Calculated properties

At the r2SCAN+rVV10 level, the etch step (*NH)2(*O)Si(OH) + HCl(g) → (*NH)2SiCl(OH) + *OH (HCl breaking the Si-O back bond) on non-crystalline Si2N2O with functional groups at areal densities of 1.7 nm⁻² (NH2), 3.4 nm⁻² (OH) and 3.4 nm⁻² (NH) (at the Si that starts bonded to O at 1.62, O at 1.66, N at 1.70 and N at 1.73 Å, whose 1.66 Å bond breaks, 1.18 nm² cell) (remark: one patch of a glass that a learned potential made; one site of one small amorphous model; the saddle covers only a later part of the step; the surface is metastable, as it has a lower form) shows a Si-Cl distance at the transition state (a bond that the reaction forms) of 2.37 Å, a O-H distance at the transition state (a bond that the reaction forms) of 0.98 Å, a Cl-H distance at the transition state (a bond that the reaction breaks) of 2.64 Å and a Si-O distance at the transition state (a bond that the reaction breaks) of 2.17 Å. At the r2SCAN+rVV10 level, the etch step (*O)3SiF + Cl2(g) → (*O)2SiClF + *OCl (Cl2 breaking the Si-O back bond) on amorphous SiO2 with 4.1 F per nm² (at a site where one Si atom starts bonded to F at 1.56, O at 1.61, O at 1.62, O at 1.63 Å, 1.45 nm² cell) (remark: one patch of a glass that a learned potential made; one site of one small amorphous model; the surface is metastable, as it has a lower form) shows a Si-Cl distance at the transition state (a bond that the reaction forms) of 2.19 Å, a O-Cl distance at the transition state (a bond that the reaction forms) of 2.40 Å, a Cl-Cl distance at the transition state (a bond that the reaction breaks) of 2.55 Å, a Si-O distance at the transition state (a bond that the reaction breaks) of 2.08 Å and a lower bound on the transition state's imaginary frequency of 58 cm-1.